Computed values

## PdSe2 (space group #61)
PBEsol+DMFT results
largest screened d-shell local moment in the paramagnetic phase: 0.076 μB
maximum instantaneous local moment of a d shell: 0.896 μB

## TiWO3 (100) (space group #12), 5.2 Å film
PBEsol+DMFT results
largest screened d-shell local moment in the paramagnetic phase: 0.079 μB
maximum instantaneous local moment of a d shell: 1.209 μB
m*/m_band: 1.057